We ran PBEsol on rescaled r2SCAN geometries on Cl bound to the Mo vacancy in MoN (Pnma, #62) (Cl with 5 Mo and 6 N neighbors, host N shifted to off-lattice positions) (remark: not checked against measurements; the small cell strains the interstitial, raising its energy) and found that its ZPE-uncorrected E_bind(Cl_i–vacancy) with attraction taken as positive is 2.06 eV and its energy released when the vacancy captures an interstitial Cl atom (positive if exothermic, with r²SCAN zero-point correction) is 2.06 eV.
When Cl bound to the Si vacancy in Ni3Si (Pm-3m, #221) (chlorine with 12 Ni in its first coordination shell) is calculated with r2SCAN+rVV10 on rescaled r2SCAN geometries (remark: not checked against measurements; the small cell strains the interstitial, raising its energy), the ZPE-uncorrected E_bind(Cl_i–vacancy) with attraction taken as positive is 5.96 eV and the energy released when the vacancy captures an interstitial Cl atom (positive if exothermic, with r²SCAN zero-point correction) is 6.00 eV.
We ran r2SCAN+rVV10 on rescaled r2SCAN geometries on Cl trapped at a vacancy of C in TiC (Fm-3m) (Cl next to 6 Ti and 12 C) (remark: not checked against measurements; the lowest interstitial has a host atom off its site, which may take a high barrier to reach) and found that its ZPE-uncorrected E_bind(Cl_i–vacancy) with attraction taken as positive is 4.30 eV and its energy released when the vacancy captures an interstitial Cl atom (positive if exothermic, with r²SCAN zero-point correction) is 4.30 eV.
When Cl trapped at a vacancy of C in Ta2AlC (P63/mmc) (Cl next to 6 Ta and 6 C) is calculated with RPBE on rescaled r2SCAN geometries (remark: not checked against measurements; a site further from the vacancy may bind it more), the ZPE-uncorrected E_bind(Cl_i–vacancy) with attraction taken as positive is -1.16 eV and the energy released when the vacancy captures an interstitial Cl atom (positive if exothermic, with r²SCAN zero-point correction) is -1.17 eV.